Simulation summary

PBEsol gives monoclinic Sr2BiNbO6 in C2/m, #12 (remark: without LO-TO splitting) a highest zone-center phonon of 730 cm-1.